Compound  Space group  Case  Functional  Minimum optical phonon frequency ω_min at the Γ point (imaginary modes negative) [1/cm]
cubic Zr3TiO  Pm-3m  -  PBEsol+U  163.4
BaGeF6  Fm-3m  -  DFT-LDA  -55.13
monoclinic ordered Hf0.75Ti0.25Se2  C2/m  -  PET-OMAD-S (machine-learned potential)  41.79
wurtzite cadmium telluride  -  at 2 GPa  Stillinger-Weber (force field)  48.11
tetragonal Rh2CdIn  P4/mmm  -  HSE06 hybrid DFT  130.7
tetragonal Y3Rh2Ag  P4/mmm  +1.5% biaxial strain in the (001) plane  DFT (PBEsol)  55.55
cubic W3Mn  Fm-3m  -  SevenNet-l3i5 (machine-learned potential)  -42.71
rhombohedral GeSi8C  R3m  -  MACE-MPA-0 (machine-learned potential)  66.07